First-principles data

With r2SCAN+rVV10, we obtain for an N atom (in C4H12N2Sb; bonded to 2 C and Sb; one of 2 alike) of the adsorbed product of the step N-H* + Sb(NMe2)3 → N-Sb(NMe2)2* + HNMe2 on (0001)-oriented β-Si3N4 with surface concentrations of 6.0 × 10¹⁴ NH2/cm² and 6.0 × 10¹⁴ NH/cm² (coverage 0.67 per nm²) (remark: the product may have lower forms) a bond length N-C of 1.45 Å, a bond length N-Sb of 2.06 Å and a height above the adsorbate-free surface's top heavy atom of 2.7 Å. Calculations on an N atom (in C7H11NTi; bonded to 2 C and Ti) of the adsorbed product of the step O-H* + O-Ti(C5H5)(NMe2)2* → (O)2Ti(C5H5)(NMe2)* + HNMe2 (earlier: TiCp(NMe2)3 binds at O-H and loses NMe2 as HNMe2) on hydroxyl-covered anatase TiO2(001) with a terminal OH density of 4.7 × 10¹⁴ cm⁻² (coverage 0.78 per nm²) with r2SCAN+rVV10 (remark: the real surface's full reconstruction is left out; the product may have lower forms) yield a bond length N-C of 1.45 Å, a bond length N-Ti of 1.90 Å and a height above the adsorbate-free surface's top heavy atom of 1.9 Å. Calculations on an N atom (in C4H13N2OZr; bonded to 2 C and Zr) of the adsorbed product of the step O-Zr(NMe2)3* + H2O → O-Zr(NMe2)2(OH)* + HNMe2 (earlier: Zr(NMe2)4 binds at O-H and loses NMe2 as HNMe2) on amorphous InGaZnO4 with 6.9 OH per nm² (coverage 0.86 per nm²) with r2SCAN+rVV10 (remark: one small patch, and a learned potential made the glass; the surface is metastable, as it has a lower form; the product may have lower forms) yield a bond length N-C of 1.45 Å, a bond length N-Zr of 2.07 Å and a height above the adsorbate-free surface's top heavy atom of 2.0 Å.